First-principles data

According to r2SCAN meta-GGA, C_i at the asymmetric Σ17 61.9° (1 $\bar{5}$ 5)/($\bar{7}$ $\bar{1}$ 1) GB in fluorite CoSi$_{2}$ (site ranked 76 of 107 from the most stable by a learned potential, 0.99 solute atoms per nm²) (remark: not checked against measurements; may depend on the cell's size) has an energy change on segregation from the most stable site in bulk CoSi$_{2}$ (negative for binding) of 1.31 eV.